Calculated properties

triclinic CdIn5Ga2As6Sb2 [P1], short dopant–dopant distance / r²SCAN / shortest distance between the two Cd atoms: 3.959 Å
tetragonal Sc2ZrPd [P4/mmm], neutral Pd on the Zr site (PdZr), supercell of 32 atoms / r²SCAN / density of states within about 0.4 eV of the Fermi level: 0.972 states/eV per atom
monoclinic In4Al2N3P3 [Cm], neutral In vacancy (VIn) (next to 1 N and 3 P), supercell of 36 atoms / GGA-PBEsol / density of states within about 0.4 eV of the Fermi level: 0.130 states/eV per atom
tetragonal V7Si(100) [I4/mmm], thickness t = 4.2 Å / HSE06 (remark: doubtful: it includes the strain energy of another functional's geometry) / surface energy: 2.53 J/m2
chalcopyrite zinc tin arsenide, substitutional Pd impurity at the Zn site (PdZn), sublattice concentration 1/8 / r²SCAN / lattice constant a: 5.861 Å / lattice constant c: 11.79 Å / mean distance from the doped site to its 4 nearest neighbours: 2.431 Å / change in volume per atom: 0.028 %
orthorhombic Pb2CdS3(100) [Imm2], thickness t = 8.4 Å / rev-vdW-DF2 (remark: doubtful: it includes the strain energy of another functional's geometry) / surface energy: 0.42 J/m2
monoclinic InHBr(001) [C2/m], thickness t = 4.5 Å / HSE06 / calculated band gap: 3.66 eV
AcZnPO [P4/nmm], (100) surface, 6.1 Å film / HISS / calculated smallest direct gap: 1.662 eV
Mg3N2 [R-3c], (11-20) surface, 8.1 Å film / sX-LDA / calculated smallest direct gap: 0.892 eV; vs measured: bulk Mg3N2 (anti-bixbyite, Ia-3): band gap 2.8 eV
V3Zn3Al [P63/m] / BLYP (remark: doubtful: it includes the strain energy of another functional's geometry) / formation energy: -0.08 eV/atom
tetragonal Sc5CoNi4 [P4/mmm] / MACE-MPA-0 (machine-learned potential) / lowest optical phonon at the zone centre (negative if imaginary): 56.22 cm⁻¹
cubic Sc2RhZn(110) [Fm-3m], thickness t = 6.9 Å / HSE06 / work function: 3.67 eV